First-principles data

[PBEsol] Au₆HgSn in No. 166: ρ = 17.10 g cm⁻³, average nearest-neighbor distance = 2.842 Å, unit-cell edge length a = 4.703 Å, c-axis lattice parameter = 22.83 Å, mean first-shell distance at the Au site = 2.961 Å
[PBE] Ga₂TeS in No. 123, external pressure of 2 GPa: density of states N(E) averaged over approximately EF ± 0.2 eV = 0.310 states/eV per atom, ⟨vF⟩ = 9.538 10⁵ m/s
[PET-OMat-S (machine-learned potential)] ZrO2 in P42/nmc, +1.5% shear strain between [001] and [100]: strain-induced change in total energy = 0.127 meV per atom, shear component of the stress tensor = 0.252 GPa
[PET-MAD-S 1.6 (machine-learned potential)] SnSiO₄ in No. 31: volume per atom = 10 Å³ per atom
[PBEsol] InGaSbBi in No. 160, biaxially strained by +3% in the (101̄0) plane, cell otherwise fixed (remark: doubtful): strain-induced change in total energy = 16.31 meV per atom
[optB88-vdW] defect chalcopyrite HgAl₂Se₄, external pressure of 2 GPa: effective mass of electrons = 0.17 mₑ
[PBEsol] SnZnO₂ in No. 187: calculated band gap Eg = 0.0 eV
[r²SCAN+D3(BJ)] AlB3N4 in Imm2: volume per atom = 10 Å³ per atom